Compound	Case	Method	Remark	Areal density of contacts from the film's Zr to the electrode's Ru [per nm²]	Shortest length of contacts from the film's Zr to the electrode's Ru [Å]	Mean length of contacts from the film's Zr to the electrode's Ru [Å]
short-circuited Ru(0001)/Pca2_1-ZrO$_2$(111)/Ru(0001) heterostructure	6 cation planes thick, hcp Ru strained to fit the film, abrupt single-domain model, polarization counted from cubic fluorite, with 1/2 F added for each outermost cation at its top interface, polarized away from the top interface, at the interface that the polarization points away from	r2SCAN+rVV10	not checked against measurements	8.8	3.43	3.64